PET-MAD-S 1.6 (machine-learned potential) run on AgGeSiP3 (Cm) finished: heat of formation = -0.08 eV per atom
SevenNet-l3i5 (machine-learned potential) run on MgBe₂P₂ (P3̄m1) finished: heat of formation = -0.50 eV per atom
MS0 run on CdCa₄O₅ (C2/m) (remark: doubtful: it includes the strain energy of another functional's geometry) finished: heat of formation = -2.73 eV per atom
mBEEF run on ordered Na₀.₆₂₅Li₀.₃₇₅ (Im3̄m) finished: heat of formation = 0.04 eV per atom
r²SCAN run on MgTaRh₂ (P4/mmm) (remark: doubtful: it includes the strain energy of another functional's geometry) finished: heat of formation = -0.58 eV per atom
HSE06 run on K7LiO4 (P-43m) finished: heat of formation = -0.96 eV per atom
r2SCAN+SOC run on ordered CuTe₀.₅Se₁.₅ (Cc) (remark: doubtful: it includes the strain energy of another functional's geometry) finished: heat of formation = -0.08 eV per atom
LDA run on ordered Ga₀.₇₅Al₀.₂₅As₀.₅Sb₀.₅ (Amm2) (remark: doubtful: it includes the strain energy of another functional's geometry) finished: heat of formation = -0.21 eV per atom
LDA run on Ti₅InBi₂ (I4/mcm) (remark: doubtful: it includes the strain energy of another functional's geometry) finished: heat of formation = -0.24 eV per atom
r²SCAN run on Ca₄H₆BrCl (C2/m) finished: heat of formation = -1.15 eV per atom
HSE06 run on Sc₆Ga₂N (Fm3̄m) (remark: doubtful: it includes the strain energy of another functional's geometry) finished: heat of formation = -0.82 eV per atom
LDA run on Y₂CuGe₆ (Amm2) (remark: doubtful: it includes the strain energy of another functional's geometry) finished: heat of formation = -0.49 eV per atom
MACE-MPA-0 (machine-learned potential) run on Be₂Zn₃Se₅ (R3m) finished: heat of formation = -0.71 eV per atom
r²SCAN run on BaCa₃Pd (P6₃/mmc) finished: heat of formation = -0.29 eV per atom
HSE06 run on In3AsSb2 (Cmc21) (remark: doubtful: it includes the strain energy of another functional's geometry) finished: heat of formation = -0.04 eV per atom
HSE06+D3(BJ) run on Bi₃S₄ (R3̄m) (remark: doubtful: it includes the strain energy of another functional's geometry) finished: heat of formation = -0.37 eV per atom
PET-OMAD-S (machine-learned potential) run on Ru₆Pt (P3̄m1) finished: heat of formation = 0.02 eV per atom
r²SCAN run on Co₈Si (I4/mmm) finished: heat of formation = -0.08 eV per atom
HSE06 run on Hf₆NO (P3̄1c) (remark: doubtful: it includes the strain energy of another functional's geometry) finished: heat of formation = -1.20 eV per atom
r2SCAN+SOC run on beta-LiSn (I41/amd) (remark: doubtful: it includes the strain energy of another functional's geometry) finished: heat of formation = -0.33 eV per atom; vs measured: LiSn (ζ): formation enthalpy = -70.2 kJ/mol
r²SCAN run on Ag2CdGeTe2S2 (C2) finished: heat of formation = -0.30 eV per atom
PBEsol run on Sc₄Pd₂Ag (R3̄m) finished: heat of formation = -0.54 eV per atom
optB88-vdW run on ordered Ga₀.₆₂₅Al₀.₃₇₅As₀.₅Sb₀.₅ (Cm) (remark: doubtful: it includes the strain energy of another functional's geometry) finished: heat of formation = -0.28 eV per atom
optB88-vdW run on ordered AlP₀.₄As₀.₂Sb₀.₄ (Imm2) (remark: doubtful: it includes the strain energy of another functional's geometry) finished: heat of formation = -0.48 eV per atom